First-principles data

## methylated a-SiO2 (SiOCH model) with 2.8 Si-CH3 and 1.4 OH per nm², reaction O-H* + SiH3(NiPr2) → O-SiH3* + HNiPr2 (SiH3(NiPr2) = (diisopropylamino)silane), cell footprint 1.45 nm²
rev-vdW-DF2//r2SCAN+rVV10 results
remark: r2SCAN+rVV10 missed its lab check on barriers; one patch of a glass that a learned potential made; the slab may have a lower form
reaction barrier from the adsorbed state: 0.28 eV
apparent activation energy relative to the separated reactants: -0.41 eV

## Si(001)-2x1:H, reaction SnH4(g) + H* → SnH3* + H2(g) (exchange with a surface group; the molecule's Sn atom gives one of its own H atoms to the leaving group, and takes the surface's) at a surface Si atom, cell cross-section 2.36 nm² parallel to the surface
HSE06-D3(BJ)//r2SCAN+rVV10 results
remark: not checked against measurements
energy barrier measured from the adsorbed state: 2.12 eV
TS energy vs. separated reactants: 1.75 eV
backward barrier from the adsorbed products: 2.41 eV
overall kinetic barrier for reaction and desorption (largest cumulative climb between any state and a later one): 2.12 eV